{"formula": "Sr₂Ca₅Sn₃N₂", "sg": "Cmmm, no. 65", "xc": "r2SCAN meta-GGA", "ΔHf [eV per atom]": -0.89}
{"formula": "LiTl₂GaF₆", "sg": "Fm3̄m, no. 225", "xc": "r2SCAN meta-GGA", "occupation n_4p per Ga atom": 0.6, "band center ε_4p − E_VBM of occupied Ga states [eV]": -4.73, "occupation n_2p per F atom": 5.6, "band center ε_2p − E_VBM of occupied F states [eV]": -3.18}
{"formula": "Na₂PbVCl₆", "sg": "R3, no. 146", "xc": "r²SCAN+U+rVV10", "hole eff. mass (ab plane) [m_e]": 8.6, "c-axis hole effective mass [m_e]": 5.8}
{"formula": "pentabismuth heptaoxide nitrate (Bi₅O₇(NO₃))", "sg": "P2₁/c, no. 14", "xc": "r2SCAN meta-GGA", "C44 [GPa]": 23.4, "C55 [GPa]": 20.0, "C66 [GPa]": 18.6, "C15 [GPa]": 9.6, "C25 [GPa]": 1.4, "C35 [GPa]": -2.1}